Calculated properties

ScMo2C2H in P-3m1, (01-13) face
functional: r²SCAN
work function Φ: 3.81 eV

Nb3W in P4/mmm
functional: r²SCAN
crystallographic density D_x: 11.05 g cm⁻³
energy relative to the most stable decomposition products: 22 meV/atom
cohesive energy of the solid: 6.82 eV/atom
total density of states (TDOS) at E_F: 1.03 per eV per atom

Ti2GeO6 in I4_1/amd
functional: HSE
calculated electronic band gap: 3.78 eV

PtGa2GeS4 in P1
functional: r²SCAN
net spin moment: 0.00 μB/atom

Mg7Zn3F20 in Pmn2_1, temperature: 300
functional: Boltzmann equation in r2SCAN
avg. lattice thermal conductivity (LTC) at 300 K with the r2SCAN meta-GGA: 9.1 W m-1 K-1
average frequency-normalised phonon linewidth at 300 K (Boltzmann transport, r2SCAN): 1.90 %

YZr2Co3Sb2Te in P3m1
functional: HSE
calculated smallest direct band-gap energy E_g,dir: 1.69 eV

HfTi3O8 in P2
functional: HSE
average volume per atom: 10.6 Å³ per atom

Ga4GeO4 in I-4, temperature: 300
functional: r²SCAN
κ_L along c at 300 K (r2SCAN-BTE): 17.46 W m-1 K-1